## SnP2O6F2 (space group P-3)
r2SCAN results
r2SCAN gap without the coupling: 5.44 eV

## Pb3O2(OH)Cl (space group Pmc21, #26)
r2SCAN results
r2SCAN gap without the coupling: 2.54 eV